Simulation summary

r²SCAN+rVV10 run on tetragonal SrSnSeS (space group P4mm) finished: magnetic moment = 0.0 μB/atom
r²SCAN+rVV10 run on trigonal Na2PdC2 (space group P-3m1) finished: magnetic moment = 0.0 μB/atom
PBEsol, for the best-conducting or the mean polarisation run on Mg2B (space group Pnma), wavelength: 250, thickness: 10 finished: lowest plasmon energy (best-conducting or mean polarization) = 13.98 eV
r2SCAN meta-GGA run on orthorhombic Ca2HfTe4 (space group Cmmm) finished: average volume per atom = 35 Å³ per atom
r2SCAN meta-GGA run on monoclinic Ca3YBC5 (space group Pm) finished: ρ = 3.17 g/cm3, energy relative to competing phases = 21 meV per atom, atomization energy per atom = 5.81 eV/atom
time-dependent r²SCAN run on orthorhombic CoSCl8 (space group I212121) finished: main peak position of the TDDFT energy-loss function = 23.2 eV
r²SCAN+rVV10, averaged at 300 K run on rhombohedral Sc2Cr4InGa (space group R-3m) finished: average hole effective mass = 0.78 m0
DFT-LDA run on cubic cesium tetrafluoroborate (space group F-43m) finished: magnetic moment = 0.0 μB/atom
HSE06 hybrid DFT run on trigonal SrZnSbH (space group P3m1) finished: calculated direct band gap = 2.32 eV
r²SCAN, averaged at 300 K run on hexagonal copper(I) selenocyanate (space group P63mc) finished: average hole effective mass = 0.86 m0
HSE06 hybrid DFT run on orthorhombic CdAsP (space group I212121) finished: calculated direct band gap = 1.76 eV, ρ = 5.05 g/cm3, energy relative to competing phases = 38 meV per atom
r2SCAN meta-GGA run on tetragonal YScB4C4 (space group P4/m) finished: E_f = -0.5 eV/atom